DFT results

Task: estimate the r2SCAN+rVV10 result for polar o-phase ZrO2 (Pca21, No. 29) with S at an anion-site fraction of 1.56% (stress-free, Zr32O63S cell).
Answer: ECN of Zr 6.7, mean bond length at Zr sites 2.151 Å, ECN of O 3.4, mean bond length at O sites 2.149 Å, ECN of S 3.3 and mean bond length at S sites 2.453 Å

Q: What does r2SCAN+rVV10 give for Zr-substituted ZnO in the zinc blende structure, 4.17% of cation sites, charge-balanced by empty cation sites (4.17% of cation sites) (stress-free, one quasi-random Zn44Zr2O48 cell)?
A: The ECN of Zr is 4.3, the mean bond length at Zr sites is 2.026 Å, the ECN of Zn is 4.0, the mean bond length at Zn sites is 1.963 Å, the ECN of O is 3.8 and the mean bond length at O sites is 1.966 Å.

Q: What does r2SCAN+rVV10 give for antipolar orthorhombic (Pbca) ZrO2 with S on 6.25% of the anion sites (stress-free, Zr32O60S4 cell)?
A: The ECN of Zr is 6.5, the mean bond length at Zr sites is 2.162 Å, the ECN of O is 3.4, the mean bond length at O sites is 2.154 Å, the ECN of S is 4.0 and the mean bond length at S sites is 2.564 Å.